Computed values

compound & case & functional & remark & result \\
\hline
non-crystalline SiO2 with 4.1 surface OH groups per square nanometer & HfCl4 adsorbed on a full inhibitor layer of 1,3-dimethylimidazol-2-ylidene (bound by IMe + H* → C5H9N2*; 0.7 per nm²), in-plane cell area 1.45 nm², pressure of the gas 10 Pa & transition-state theory on optB88-vdW//r2SCAN+rVV10 & not checked against measurements; one patch of a glass that a learned potential made; the slab has a lower form; with estimated vibrations & lg θ_eq for molecular adsorption at 250 °C, with no reactions considered 0.0 \\
clean W(110) & H2 adsorbed on a full inhibitor layer of aniline (bound by aniline → C6H6N* + ½ H2; 2.0 per nm²), in-plane cell area 1.48 nm², pressure of the gas 10 Pa & transition-state theory on r2SCAN+rVV10 & this method missed its lab check on layers' densities and losses; includes a rearrangement of the surface; the adsorbed molecule has a nearly broken bond & lg θ_eq for molecular adsorption at 250 °C, with no reactions considered -6.6 \\
clean Ru(0001) & trihydrido(trimethylamine)aluminium adsorbed on a full inhibitor layer of aniline (bound by aniline → C6H6N* + ½ H2; 1.9 per nm²), in-plane cell area 1.57 nm², pressure of the gas 10 Pa & transition-state theory on rev-vdW-DF2//r2SCAN+rVV10 & not checked against measurements; with estimated vibrations & lg θ_eq for molecular adsorption at 250 °C, with no reactions considered 0.0 \\
clean Pt(111) & MoCl5 adsorbed on a full inhibitor layer of bis(dimethylamino)dimethylsilane (bound by SiMe2(NMe2)2 → SiC6H17N2* + ½ H2; 1.2 per nm²), less one molecule per cell,, in-plane cell area 1.67 nm², pressure of the gas 10 Pa & transition-state theory on rev-vdW-DF2//r2SCAN+rVV10 & not checked against measurements; its electronic state is in doubt; with estimated vibrations & lg θ_eq for molecular adsorption at 400 °C, with no reactions considered 0.0 \\
amorphous Si3N4 with 4.3 NH2 and 4.3 NH per nm² & thiophene adsorbed, 1.16 nm² cell, gas at 10 Pa & transition-state theory on ωB97M-V//r2SCAN+rVV10 & not checked against measurements; one patch of a glass that a learned potential made; the slab has a lower form & lg θ_eq for molecular adsorption at 250 °C, with no reactions considered -6.4 \\
bare Cu(111) & HfCl4 adsorbed on a full inhibitor layer of 1,3-dimethylimidazol-2-ylidene (bound by IMe → C5H7N2* + ½ H2; 3.4 per nm²), less one molecule per cell,, 1.48 nm² cell, gas at 10 Pa & transition-state theory on optB88-vdW//r2SCAN+rVV10 & not checked against measurements; with estimated vibrations & lg θ_eq for molecular adsorption at 250 °C, with no reactions considered -5.0 \\
bare TiN(100) surface & MoO2Cl2 adsorbed on a full inhibitor layer of butanal (bound by butanal → C4H7O* + ½ H2; 5.6 per nm²), less one molecule per cell,, in-plane cell area 1.78 nm², pressure of the gas 10 Pa & transition-state theory on rev-vdW-DF2//r2SCAN+rVV10 & not checked against measurements; with estimated vibrations & lg θ_eq for molecular adsorption at 400 °C, with no reactions considered -4.3 \\
non-crystalline Al2O3 with 7.2 surface OH groups per square nanometer & MoO2Cl2 adsorbed on a full inhibitor layer of acetylacetone (enol) (bound by Hacac + OH* → C5H7O2* + H2O; 3.6 per nm²), in-plane cell area 1.11 nm², pressure of the gas 10 Pa & transition-state theory on HSE06-D3(BJ)//r2SCAN+rVV10 & not checked against measurements; one patch of a glass that a learned potential made; the slab has a lower form; with estimated vibrations & lg θ_eq for molecular adsorption at 400 °C, with no reactions considered -9.9 \\